First-principles data

Formula  Space group  System  Method  Mean outward shift of the defect site's first shell of neighbours [Å]  Largest shift of a host atom [Å]
TaTi3Si4  #47  V_Ti^× (site 3 of 3), supercell size: 32 atoms  GGA-PBEsol  -0.070  0.119
calcite-type GaBO3  -  V_B^×, supercell size: 40 atoms  GGA-PBE  0.063  0.063
Ba2NaAgCu2O4  #2  Ag_Ba^×, supercell size: 30 atoms  GGA-PBE  0.132  0.661
trirutile-type MgTa2O6  -  V_Mg^×, supercell size: 36 atoms  GGA-PBEsol  0.093  0.137
VTaC2  #166  v_V^×, supercell size: 28 atoms  GGA-PBE  0.047  0.097
ZrTiVN3  P3m1  neutral N vacancy (next to 3 Ti and 3 V), 24-atom cell  GGA-PBE  0.080  0.098
Y4Bi3Sb  Pm-3m  neutral Sb vacancy, 32-atom cell  r²SCAN  0.068  0.068
HfSSe  P-6m2  neutral S vacancy, 24-atom cell  PBE+D3(BJ)  0.296  1.355
TbYGa4  P6/mmm  neutral Ga vacancy, 24-atom cell  GGA-PBEsol  -0.205  0.205
WMoGeSi3  #38  V_Ge^×, supercell size: 36 atoms  GGA-PBE  -0.067  0.203
LiAlS2  #156  Al_S^× (next to 3 Al and 1 Li), supercell size: 36 atoms  GGA-PBE  0.277  0.758
cubic perovskite SrTiO3  -  Ti_Sr^×, supercell size: 35 atoms  GGA-PBEsol  -0.054  0.100